Crystal, Case, Theory, Remark, Result
HexSH adsorbed on β-Si3N4(0001) with 6.0 NH2 and 6.0 NH per nm², "coverage 0.67 per nm², intact", r²SCAN+rVV10, -, E_def(surface) 0.01 eV; energy cost of distorting the adsorbate from its free geometry to its adsorbed geometry 0.03 eV; interaction energy between the distorted adsorbate and distorted surface -0.68 eV; non-local van der Waals contribution to the adsorption energy -0.40 eV
Si(001)-(2×1)-H surface with the in-plane lattice strained −3.0% from its unstrained value, "reaction Si3H8(g) + H* → SiH3* + Si2H6(g) (exchange with a surface group; the molecule's Si atom gives one of its own H atoms to the leaving group, and takes the surface's) at a surface Si atom, 2.22 nm² cell", transition-state theory on r²SCAN+rVV10, not checked against measurements; a higher saddle may lie on the way; a lower path may exist, "log₁₀ of the first-order rate constant for reaction from the adsorbed state, in s⁻¹, at 800 °C 4.3; log₁₀ of the first-order rate constant for reaction from the adsorbed state, in s⁻¹, at 1000 °C 5.6"